Crystal & Functional & Hirshfeld charge of Ir in the first reactant [e] & Second reactant's reacting O–H bond length [angstrom] & Second-reactant Mayer bond order for the O–H bond that undergoes reaction & Hirshfeld partial charge on the O atom of the second reactant [e] \\
\hline
Ir(CH2CHCH2)(CO)3 + CH3OH → IrH(CH2CHCH2)(CH3O)(CO)3 (gas phase, oxidative addition) & ωB97X-D3(BJ) & 0.07 & 0.96 & 0.98 & -0.26 \\